First-principles data

Compound  System  Method  Remark  Result
Al(CH3)/Mo(111)  A = 1.2 nm²  RPBE//rev-vdW-DF2  not checked against measurements  mean formation energy per adsorbate (10.0 per nm², against Al(s), CH4(g) and H2(g)) -0.12 eV; mean formation energy per adsorbate (10.8 per nm², against Al(s), CH4(g) and H2(g)) 0.03 eV
SiF overlayer on C54 TiSi2(131) (mixed Si/Ti termination, a < b < c)  A = 1.11 nm²  rev-vdW-DF2  not checked against measurements; at best metastable in rev-vdW-DF2  mean formation energy per adsorbate (0.9 per nm², against HF(g), SiH4(g) and H2(g)) -1.95 eV
SiCl-covered Ni/Si-terminated NiSi(111)  A = 1.16 nm²  rev-vdW-DF2  not checked against measurements  mean formation energy per adsorbate (0.9 per nm², against SiH4(g), HCl(g) and H2(g)) -1.88 eV; mean formation energy per adsorbate (3.5 per nm², against SiH4(g), HCl(g) and H2(g)) -1.63 eV; mean formation energy per adsorbate (6.9 per nm², against SiH4(g), HCl(g) and H2(g)) -1.35 eV; mean formation energy per adsorbate (8.6 per nm², against SiH4(g), HCl(g) and H2(g)) -1.25 eV; mean formation energy per adsorbate (9.5 per nm², against SiH4(g), HCl(g) and H2(g)) -1.13 eV
adlayer of acac on Al-terminated RuAl(100)  1.07 nm² cell, acac: acetylacetonate  optB88-vdW//rev-vdW-DF2  not checked against measurements; lies above a mixture of thinner and denser layers in rev-vdW-DF2  mean formation energy per adsorbate (1.9 per nm², against CH4(g), H2O(g) and H2(g)) 2.51 eV
an adlayer of SiH3 on Mo/Si-terminated tetragonal MoSi2(110)  1.25 nm² cell  r2SCAN+rVV10//rev-vdW-DF2  not checked against measurements  mean formation energy per adsorbate (6.4 per nm², against SiH4(g) and H2(g)) -0.95 eV; mean formation energy per adsorbate (7.2 per nm², against SiH4(g) and H2(g)) -0.80 eV; mean formation energy per adsorbate (8.0 per nm², against SiH4(g) and H2(g)) -0.66 eV
CH3COCHCOCH3 adsorbate layer on the ruthenium (10-15) surface  1.35 nm² cell, acac: acetylacetonate  RPBE//rev-vdW-DF2  not checked against measurements; lies above a mixture of thinner and denser layers in rev-vdW-DF2  mean formation energy per adsorbate (3.7 per nm², against CH4(g), H2O(g) and H2(g)) 6.54 eV
an adlayer of atomic F on Rh(111)  1.01 nm² cell  rev-vdW-DF2  at best metastable in rev-vdW-DF2; may be far too high, as forms that rebuild the surface were set aside  mean formation energy per adsorbate (19.9 per nm², against F2(g)) -1.49 eV
C2H5/W(110)  A = 1.14 nm²  RPBE//rev-vdW-DF2  a forced packing, past saturation  mean formation energy per adsorbate (9.7 per nm², against CH4(g) and H2(g)) 2.76 eV; mean formation energy per adsorbate (10.5 per nm², against CH4(g) and H2(g)) 3.07 eV
CH3C adlayer on Si-terminated Mo5Si3(110)  A = 1.01 nm²  optB88-vdW//rev-vdW-DF2  not checked against measurements; at best metastable in rev-vdW-DF2; a forced packing, past saturation  mean formation energy per adsorbate (10.9 per nm², against CH4(g) and H2(g)) 2.47 eV; mean formation energy per adsorbate (11.9 per nm², against CH4(g) and H2(g)) 2.80 eV
an adlayer of CN on Co/Si-terminated CoSi(100)  1.17 nm² cell  r2SCAN+rVV10//rev-vdW-DF2  not checked against measurements; the surface itself rearranges; the slab's lower magnetic state isn't used  mean formation energy per adsorbate (8.5 per nm², against CH4(g), NH3(g) and H2(g)) 2.84 eV
an adlayer of atomic I on Co/Si-terminated CoSi2(110)  1.21 nm² cell  r2SCAN+rVV10//rev-vdW-DF2  not checked against measurements  mean formation energy per adsorbate (5.8 per nm², against I2(g)) -1.67 eV; mean formation energy per adsorbate (6.6 per nm², against I2(g)) -1.58 eV; mean formation energy per adsorbate (7.4 per nm², against I2(g)) -1.49 eV
CHC/Ir(111)  A = 1.03 nm²  r2SCAN+rVV10//rev-vdW-DF2  the surface itself rearranges; at best metastable in rev-vdW-DF2; a forced packing, past saturation  mean formation energy per adsorbate (9.7 per nm², against CH4(g) and H2(g)) 3.94 eV
Al(CH3)/Ni(111)  A = 0.85 nm²  r2SCAN+rVV10//rev-vdW-DF2  not checked against measurements; the surface itself rearranges; at best metastable in rev-vdW-DF2  mean formation energy per adsorbate (13.0 per nm², against Al(s), CH4(g) and H2(g)) 0.16 eV
adlayer of acac on Ru/Si-terminated CsCl-type RuSi(110)  1.7 nm² cell, acac: acetylacetonate  r2SCAN+rVV10//rev-vdW-DF2  not checked against measurements; the surface itself rearranges; a forced packing, past saturation  mean formation energy per adsorbate (4.7 per nm², against CH4(g), H2O(g) and H2(g)) 6.16 eV
an adlayer of atomic I on Al-terminated γ-TiAl(110)  1.37 nm² cell  rev-vdW-DF2  not checked against measurements  mean formation energy per adsorbate (0.7 per nm², against I2(g)) -1.47 eV; mean formation energy per adsorbate (2.2 per nm², against I2(g)) -1.48 eV; mean formation energy per adsorbate (3.7 per nm², against I2(g)) -1.50 eV
atomic fluorine adsorbed as a layer on Si/Ti-terminated Ti5Si3(0001)  A = 1.44 nm²  RPBE//rev-vdW-DF2  not checked against measurements; its magnetic state may differ from rev-vdW-DF2's  mean formation energy per adsorbate (4.2 per nm², against F2(g)) -4.40 eV; mean formation energy per adsorbate (6.3 per nm², against F2(g)) -4.19 eV; mean formation energy per adsorbate (8.3 per nm², against F2(g)) -4.01 eV